First-principles data

B3LYP-D4/C-PCM with no outer waters predicts that [CeF3(H2O)5]⁺(aq) (dodecahedral, S = 0) has a length of the shortest Ce–F bond of 2.102 Å, a longest Ce–F bond distance of 2.110 Å, a r$_{min}$(Ce–O$_{water}$) of 2.541 Å and a longest Ce–O(H2O) bond of 2.573 Å.